Simulation summary

Calculations on trigonal Ir2SrO6 [P-31m] with DFT (r2SCAN) yield a density of 7.46 g/cm³, an energy above competing phases of 13 meV/atom and a cohesive energy of 5.08 eV/atom.
With DFT (r2SCAN), we obtain for tetragonal Y2PbO2 [I4/mmm] a density of 6.71 g/cm³, an energy above competing phases of -27 meV/atom, a cohesive energy of 6.15 eV/atom and a states at Fermi level of 0.24 per eV per atom.
Calculations on tetragonal Hf3Ge [P42/n] with DFT (r2SCAN) yield a density of 12.47 g/cm³, an energy above competing phases of 19 meV/atom, a cohesive energy of 6.26 eV/atom and a states at Fermi level of 0.76 per eV per atom.
With DFT (r2SCAN), we obtain for rhombohedral InCdAsS [R3m] a density of 5.14 g/cm³, an energy above competing phases of 20 meV/atom and a cohesive energy of 2.89 eV/atom.